Relaxed structures from a DFT study of interstitial Li at the Lomer edge dislocation in Si (Fd-3m)

They can include metastable forms and reference structures, such as a clean host or a free molecule. Learned potentials proposed many of the starting structures, and made any amorphous part.

The defect in the dipole's cell (LiSi560, charge -1), relaxed in r2SCAN:
561
Lattice="19.118 -19.3038 -1.9265 19.1181 19.3038 1.9234 0 0 15.3992" pbc="T T T"
Si 19.2 -17.247 -0.003
Si 21.219 -15.864 -0.004
Si 17.395 -15.835 -0.004
Si 15.895 -11.675 -0.003
Si 19.632 -11.736 -0.004
Si 23.475 -11.733 -0.005
Si 12.126 -11.548 -0.002
Si 25.456 -10.37 -0.005
Si 10.191 -10.286 -0.002
Si 14.052 -10.287 -0.003
Si 17.787 -10.315 -0.003
Si 21.558 -10.345 -0.006
Si 8.276 -6.467 -0.001
Si 12.122 -6.465 -0.002
Si 15.835 -6.302 -0.003
Si 19.54 -6.193 -0.005
Si 23.398 -6.172 -0.008
Si 27.346 -6.048 -0.007
Si 31.272 -6.046 -0.006
Si 10.198 -5.234 -0.002
Si 6.492 -5.018 -0.002
Si 13.906 -5.016 -0.002
Si 17.591 -4.81 -0.004
Si 21.404 -4.802 -0.006
Si 25.292 -4.747 -0.014
Si 33.331 -4.744 -0.011
Si 29.31 -4.59 -0.024
Si 9.011 -1.24 -0.002
Si 11.395 -1.237 -0.001
Si 5.414 -0.763 -0.001
Si 14.992 -0.76 -0.003
Si 1.541 -0.707 -0.002
Si 18.853 -0.71 -0.003
Si 22.712 -0.678 -0.007
Si 35.903 -0.666 -0.007
Si 26.644 -0.546 -0.011
Si 31.961 -0.539 -0.01
Si 18.849 -18.589 1.922
Si 17.581 -14.48 1.922
Si 21.398 -14.494 1.921
Si 19.535 -13.103 1.921
Si 23.401 -13.135 1.92
Si 15.828 -12.987 1.923
Si 10.195 -9.005 1.923
Si 14.054 -9.002 1.923
Si 17.789 -8.978 1.922
Si 21.558 -8.955 1.919
Si 25.452 -8.936 1.92
Si 29.311 -8.93 1.92
Si 8.261 -7.742 1.923
Si 12.129 -7.741 1.923
Si 15.9 -7.616 1.922
Si 19.637 -7.56 1.92
Si 23.478 -7.57 1.919
Si 27.38 -7.488 1.92
Si 10.201 -3.987 1.923
Si 6.588 -3.717 1.923
Si 13.816 -3.713 1.923
Si 17.401 -3.454 1.92
Si 21.215 -3.436 1.919
Si 25.126 -3.367 1.918
Si 33.484 -3.361 1.922
Si 29.303 -3.162 1.92
Si 8.512 -2.473 1.923
Si 11.891 -2.473 1.924
Si 4.988 -2.095 1.924
Si 15.418 -2.093 1.922
Si 19.212 -2.05 1.922
Si 23.054 -2.021 1.921
Si 35.574 -2.016 1.921
Si 27.008 -1.914 1.92
Si 31.599 -1.909 1.921
Li 29.273 -0.343 1.919
Si 7.946 1.897 1.923
Si 12.454 1.899 1.924
Si 3.942 2.024 1.923
Si 16.443 2.03 1.924
Si 20.291 2.059 1.923
Si 24.077 2.108 1.923
Si 34.526 2.109 1.92
Si 27.609 2.497 1.92
Si 31 2.5 1.922
Si 10.203 3.112 1.923
Si 6.05 3.344 1.922
Si 14.347 3.347 1.926
Si 18.286 3.441 1.926
Si 22.097 3.468 1.925
Si 25.676 3.728 1.922
Si 32.931 3.734 1.921
Si 29.303 4.006 1.921
Si 8.261 7.482 1.922
Si 12.129 7.483 1.923
Si 16.03 7.573 1.925
Si 19.869 7.569 1.925
Si 23.606 7.626 1.922
Si 27.376 7.754 1.922
Si 10.197 8.925 1.922
Si 14.054 8.934 1.924
Si 17.947 8.961 1.925
Si 21.716 8.988 1.923
Si 25.449 9.015 1.922
Si 23.681 12.999 1.922
Si 16.108 13.137 1.923
Si 19.974 13.112 1.923
Si 18.109 14.5 1.922
Si 21.926 14.491 1.922
Si 19.2 -17.246 3.848
Si 21.218 -15.864 3.846
Si 17.392 -15.838 3.846
Si 15.896 -11.675 3.848
Si 19.632 -11.736 3.846
Si 23.475 -11.733 3.845
Si 12.125 -11.549 3.849
Si 25.455 -10.37 3.845
Si 10.191 -10.286 3.848
Si 14.051 -10.287 3.847
Si 17.787 -10.315 3.847
Si 21.558 -10.345 3.845
Si 8.276 -6.467 3.848
Si 12.121 -6.465 3.848
Si 15.835 -6.302 3.847
Si 19.54 -6.193 3.845
Si 23.398 -6.172 3.845
Si 27.345 -6.048 3.846
Si 31.272 -6.046 3.848
Si 10.198 -5.234 3.848
Si 6.492 -5.018 3.848
Si 13.906 -5.016 3.848
Si 17.591 -4.81 3.846
Si 21.404 -4.802 3.846
Si 9.011 -1.24 3.848
Si 11.395 -1.237 3.849
Si 5.414 -0.762 3.849
Si 14.992 -0.76 3.847
Si 1.541 -0.707 3.849
Si 18.853 -0.71 3.847
Si 22.711 -0.677 3.847
Si 35.903 -0.666 3.848
Si 7.551 0.547 3.848
Si 12.855 0.552 3.849
Si 3.606 0.67 3.848
Si 16.793 0.683 3.85
Si 20.656 0.721 3.849
Si 24.503 0.778 3.847
Si 34.102 0.776 3.843
Si 10.198 4.574 3.848
Si 6.175 4.742 3.847
Si 25.598 5.029 3.848
Si 33.015 5.032 3.848
Si 29.306 5.251 3.847
Si 8.238 6.037 3.847
Si 12.159 6.04 3.849
Si 23.666 6.313 3.848
Si 27.381 6.479 3.847
Si 31.231 6.481 3.846
Si 21.72 10.324 3.848
Si 25.455 10.299 3.847
Si 14.053 10.369 3.849
Si 17.949 10.351 3.85
Si 16.03 11.736 3.849
Si 19.873 11.744 3.848
Si 23.61 11.686 3.847
Si 12.129 11.817 3.848
Si 22.119 15.847 3.848
Si 18.294 15.868 3.848
Si 20.309 17.254 3.847
Si 25.291 -4.747 3.851
Si 33.331 -4.745 3.854
Si 29.31 -4.589 3.865
Si 26.643 -0.545 3.851
Si 31.96 -0.539 3.851
Si 28.094 1.271 3.861
Si 30.51 1.274 3.861
Si 14.216 4.744 3.85
Si 18.102 4.809 3.85
Si 21.911 4.82 3.851
Si 16.106 6.174 3.851
Si 19.962 6.203 3.851
Si 18.849 -18.591 5.772
Si 17.581 -14.482 5.772
Si 21.398 -14.494 5.771
Si 19.535 -13.104 5.771
Si 23.401 -13.135 5.77
Si 15.827 -12.989 5.772
Si 10.195 -9.005 5.773
Si 14.054 -9.002 5.772
Si 17.788 -8.979 5.772
Si 21.558 -8.955 5.77
Si 25.452 -8.936 5.77
Si 29.311 -8.928 5.771
Si 8.261 -7.742 5.774
Si 12.129 -7.741 5.773
Si 15.899 -7.616 5.772
Si 19.636 -7.56 5.77
Si 23.477 -7.571 5.771
Si 27.378 -7.487 5.773
Si 10.201 -3.987 5.773
Si 6.588 -3.716 5.773
Si 13.816 -3.713 5.773
Si 17.402 -3.454 5.77
Si 21.219 -3.433 5.769
Si 25.158 -3.341 5.768
Si 33.458 -3.337 5.773
Si 29.303 -3.109 5.775
Si 8.511 -2.473 5.772
Si 11.891 -2.472 5.774
Si 4.988 -2.095 5.774
Si 15.418 -2.093 5.772
Si 19.213 -2.05 5.772
Si 23.064 -2.024 5.772
Si 35.566 -2.019 5.772
Si 27.057 -1.897 5.773
Si 31.556 -1.895 5.774
Si 7.946 1.897 5.773
Si 12.454 1.899 5.774
Si 3.942 2.024 5.773
Si 16.443 2.03 5.774
Si 20.291 2.059 5.773
Si 24.079 2.103 5.776
Si 34.522 2.104 5.773
Si 27.613 2.493 5.797
Si 30.993 2.495 5.797
Si 10.203 3.112 5.773
Si 6.05 3.344 5.772
Si 14.347 3.347 5.776
Si 18.286 3.441 5.776
Si 22.099 3.465 5.776
Si 25.68 3.723 5.771
Si 32.925 3.727 5.771
Si 29.303 4.006 5.772
Si 8.261 7.482 5.772
Si 12.129 7.483 5.774
Si 16.03 7.573 5.775
Si 19.868 7.569 5.775
Si 23.606 7.627 5.773
Si 27.376 7.754 5.773
Si 10.197 8.925 5.773
Si 14.054 8.935 5.775
Si 17.946 8.961 5.775
Si 21.716 8.988 5.773
Si 25.45 9.014 5.772
Si 23.681 12.999 5.772
Si 16.108 13.137 5.775
Si 19.974 13.112 5.774
Si 18.109 14.5 5.774
Si 21.926 14.491 5.773
Si 19.2 -17.247 7.696
Si 21.218 -15.865 7.695
Si 17.391 -15.839 7.696
Si 15.895 -11.676 7.697
Si 19.632 -11.736 7.696
Si 23.475 -11.733 7.695
Si 12.126 -11.549 7.697
Si 25.455 -10.37 7.695
Si 10.191 -10.288 7.698
Si 14.051 -10.288 7.697
Si 17.786 -10.316 7.697
Si 21.558 -10.345 7.695
Si 8.276 -6.467 7.698
Si 12.122 -6.465 7.698
Si 15.835 -6.302 7.697
Si 19.541 -6.192 7.694
Si 23.401 -6.167 7.693
Si 27.348 -6.04 7.694
Si 31.269 -6.037 7.696
Si 10.198 -5.233 7.698
Si 6.492 -5.018 7.698
Si 13.906 -5.016 7.698
Si 17.591 -4.81 7.695
Si 21.404 -4.802 7.695
Si 25.293 -4.74 7.694
Si 33.329 -4.738 7.697
Si 29.309 -4.576 7.698
Si 9.011 -1.24 7.697
Si 11.395 -1.237 7.699
Si 5.414 -0.762 7.698
Si 14.991 -0.76 7.697
Si 1.541 -0.707 7.699
Si 18.852 -0.71 7.697
Si 22.711 -0.676 7.695
Si 35.903 -0.665 7.696
Si 26.645 -0.549 7.696
Si 31.959 -0.543 7.697
Si 7.551 0.547 7.698
Si 12.855 0.552 7.699
Si 3.606 0.67 7.698
Si 16.793 0.683 7.7
Si 20.655 0.719 7.698
Si 24.51 0.77 7.699
Si 34.096 0.769 7.696
Si 28.111 1.234 7.704
Si 30.493 1.239 7.705
Si 10.199 4.574 7.698
Si 6.176 4.742 7.697
Si 14.216 4.744 7.7
Si 18.102 4.809 7.7
Si 21.911 4.82 7.701
Si 25.598 5.025 7.698
Si 33.014 5.029 7.697
Si 29.306 5.248 7.701
Si 8.238 6.037 7.697
Si 12.158 6.04 7.699
Si 16.106 6.174 7.701
Si 19.963 6.203 7.701
Si 23.667 6.311 7.697
Si 27.381 6.476 7.697
Si 31.231 6.478 7.696
Si 21.72 10.324 7.698
Si 25.454 10.299 7.697
Si 14.053 10.369 7.699
Si 17.949 10.352 7.7
Si 16.03 11.737 7.7
Si 19.873 11.744 7.699
Si 23.61 11.686 7.697
Si 12.129 11.818 7.702
Si 22.118 15.847 7.698
Si 18.29 15.871 7.698
Si 20.308 17.254 7.697
Si 18.849 -18.59 9.621
Si 17.581 -14.482 9.62
Si 21.398 -14.494 9.62
Si 19.534 -13.104 9.62
Si 23.401 -13.136 9.62
Si 15.826 -12.99 9.622
Si 10.195 -9.005 9.622
Si 14.054 -9.002 9.622
Si 17.789 -8.978 9.621
Si 21.559 -8.953 9.619
Si 25.453 -8.934 9.619
Si 29.311 -8.926 9.62
Si 8.261 -7.742 9.623
Si 12.129 -7.741 9.622
Si 15.9 -7.616 9.622
Si 19.637 -7.559 9.619
Si 23.479 -7.568 9.619
Si 27.379 -7.484 9.619
Si 10.201 -3.987 9.623
Si 6.588 -3.716 9.623
Si 13.816 -3.713 9.623
Si 17.402 -3.454 9.62
Si 21.219 -3.433 9.619
Si 25.158 -3.343 9.618
Si 33.458 -3.338 9.622
Si 29.303 -3.109 9.62
Si 8.512 -2.473 9.622
Si 11.891 -2.473 9.624
Si 4.988 -2.096 9.623
Si 15.418 -2.093 9.622
Si 19.213 -2.05 9.622
Si 23.064 -2.024 9.62
Si 35.565 -2.019 9.62
Si 27.054 -1.898 9.62
Si 31.559 -1.896 9.621
Si 7.946 1.897 9.622
Si 12.454 1.899 9.623
Si 3.942 2.024 9.623
Si 16.443 2.03 9.624
Si 20.291 2.059 9.622
Si 24.081 2.103 9.623
Si 34.521 2.104 9.62
Si 27.611 2.482 9.62
Si 30.996 2.484 9.621
Si 10.203 3.111 9.623
Si 6.05 3.343 9.622
Si 14.347 3.347 9.626
Si 18.286 3.44 9.625
Si 22.101 3.463 9.625
Si 25.684 3.72 9.621
Si 32.922 3.724 9.62
Si 29.303 3.993 9.62
Si 8.261 7.482 9.622
Si 12.129 7.484 9.624
Si 16.03 7.573 9.625
Si 19.868 7.57 9.625
Si 23.606 7.626 9.622
Si 27.375 7.753 9.622
Si 10.197 8.926 9.623
Si 14.054 8.935 9.625
Si 17.946 8.962 9.625
Si 21.716 8.988 9.623
Si 25.45 9.014 9.622
Si 23.681 12.999 9.622
Si 16.105 13.141 9.623
Si 19.973 13.113 9.623
Si 18.108 14.5 9.623
Si 21.926 14.491 9.622
Si 19.2 -17.247 11.545
Si 21.218 -15.865 11.545
Si 17.392 -15.838 11.545
Si 15.896 -11.674 11.546
Si 19.632 -11.736 11.544
Si 23.475 -11.733 11.544
Si 12.125 -11.549 11.545
Si 25.455 -10.37 11.543
Si 10.191 -10.286 11.547
Si 14.051 -10.287 11.546
Si 17.787 -10.315 11.546
Si 21.558 -10.345 11.543
Si 8.276 -6.467 11.548
Si 12.121 -6.465 11.547
Si 15.835 -6.302 11.547
Si 19.541 -6.192 11.544
Si 23.401 -6.168 11.543
Si 27.348 -6.04 11.543
Si 31.269 -6.038 11.545
Si 10.198 -5.234 11.548
Si 6.492 -5.018 11.548
Si 13.906 -5.016 11.548
Si 17.591 -4.809 11.545
Si 21.404 -4.802 11.544
Si 25.293 -4.74 11.543
Si 33.329 -4.738 11.546
Si 29.309 -4.577 11.542
Si 9.011 -1.24 11.547
Si 11.395 -1.237 11.549
Si 5.414 -0.762 11.548
Si 14.991 -0.76 11.547
Si 1.541 -0.707 11.548
Si 18.852 -0.71 11.546
Si 22.711 -0.677 11.544
Si 35.904 -0.665 11.544
Si 26.645 -0.549 11.543
Si 31.96 -0.543 11.544
Si 7.551 0.547 11.547
Si 12.855 0.552 11.548
Si 3.606 0.67 11.547
Si 16.793 0.683 11.549
Si 20.655 0.719 11.547
Si 24.51 0.769 11.547
Si 34.096 0.769 11.543
Si 28.111 1.234 11.536
Si 30.493 1.239 11.538
Si 10.199 4.574 11.548
Si 6.176 4.742 11.547
Si 14.216 4.744 11.55
Si 18.102 4.809 11.549
Si 21.912 4.819 11.548
Si 25.598 5.026 11.544
Si 33.014 5.029 11.544
Si 29.306 5.248 11.54
Si 8.238 6.037 11.547
Si 12.159 6.04 11.549
Si 19.963 6.203 11.55
Si 23.667 6.312 11.547
Si 27.381 6.476 11.546
Si 31.231 6.478 11.545
Si 21.72 10.324 11.547
Si 25.454 10.299 11.546
Si 14.052 10.371 11.548
Si 17.948 10.353 11.549
Si 16.029 11.739 11.549
Si 19.873 11.745 11.548
Si 23.61 11.686 11.547
Si 12.129 11.821 11.548
Si 22.118 15.847 11.547
Si 18.29 15.871 11.548
Si 20.308 17.253 11.547
Si 16.106 6.174 11.55
Si 27.613 2.494 13.441
Si 30.993 2.495 13.446
Si 18.849 -18.589 13.471
Si 17.582 -14.48 13.469
Si 21.398 -14.494 13.47
Si 19.535 -13.103 13.469
Si 23.401 -13.135 13.469
Si 15.828 -12.987 13.471
Si 10.195 -9.005 13.472
Si 14.054 -9.002 13.471
Si 17.788 -8.979 13.471
Si 21.558 -8.955 13.468
Si 25.452 -8.936 13.468
Si 29.311 -8.929 13.469
Si 8.261 -7.742 13.473
Si 12.129 -7.741 13.472
Si 15.899 -7.616 13.472
Si 19.636 -7.56 13.469
Si 23.477 -7.571 13.467
Si 27.379 -7.487 13.466
Si 10.201 -3.987 13.473
Si 6.588 -3.717 13.473
Si 13.816 -3.713 13.473
Si 17.402 -3.454 13.47
Si 21.22 -3.433 13.468
Si 25.159 -3.341 13.467
Si 33.458 -3.337 13.47
Si 29.304 -3.109 13.464
Si 8.512 -2.473 13.472
Si 11.891 -2.472 13.473
Si 4.988 -2.096 13.473
Si 15.418 -2.093 13.472
Si 19.213 -2.05 13.471
Si 23.064 -2.024 13.469
Si 35.566 -2.018 13.468
Si 27.058 -1.897 13.467
Si 31.557 -1.895 13.467
Si 7.946 1.897 13.472
Si 12.454 1.899 13.473
Si 3.942 2.024 13.472
Si 16.444 2.03 13.474
Si 20.291 2.059 13.471
Si 24.08 2.103 13.469
Si 34.522 2.104 13.466
Si 10.203 3.111 13.473
Si 6.05 3.344 13.471
Si 14.347 3.347 13.475
Si 18.286 3.44 13.475
Si 22.1 3.465 13.474
Si 25.68 3.724 13.471
Si 32.925 3.727 13.471
Si 29.303 4.006 13.469
Si 8.261 7.483 13.471
Si 12.129 7.484 13.473
Si 16.03 7.573 13.474
Si 19.868 7.57 13.474
Si 23.606 7.627 13.471
Si 27.376 7.754 13.47
Si 10.197 8.926 13.471
Si 14.055 8.935 13.473
Si 17.946 8.962 13.474
Si 21.716 8.988 13.472
Si 25.45 9.014 13.471
Si 23.681 12.999 13.471
Si 16.105 13.141 13.474
Si 19.973 13.112 13.473
Si 18.108 14.5 13.472
Si 21.926 14.491 13.472
Si 7.551 0.547 15.397
Si 12.855 0.552 15.398
Si 3.606 0.67 15.397
Si 16.793 0.683 15.399
Si 20.655 0.721 15.397
Si 24.504 0.778 15.4
Si 34.102 0.776 15.396
Si 28.093 1.272 15.378
Si 30.511 1.274 15.382
Si 10.199 4.574 15.397
Si 6.176 4.742 15.396
Si 14.216 4.744 15.399
Si 18.103 4.809 15.399
Si 21.912 4.82 15.398
Si 25.599 5.028 15.394
Si 33.015 5.033 15.393
Si 29.307 5.251 15.394
Si 8.238 6.037 15.396
Si 12.159 6.04 15.398
Si 16.106 6.174 15.4
Si 19.963 6.203 15.399
Si 23.667 6.313 15.396
Si 27.381 6.479 15.396
Si 31.231 6.481 15.395
Si 21.72 10.324 15.397
Si 25.455 10.299 15.396
Si 14.053 10.369 15.397
Si 17.949 10.352 15.399
Si 16.03 11.737 15.397
Si 19.873 11.744 15.397
Si 23.61 11.686 15.396
Si 12.13 11.818 15.394
Si 22.118 15.847 15.397
Si 18.29 15.871 15.397
Si 20.308 17.253 15.396
